DFT results

According to hybrid DFT (HSE06), Na2BaSrSb2 in P-4m2 (on the lattice of Na2BaSrAs2) has a calculated Eg^dir of 1.921 eV.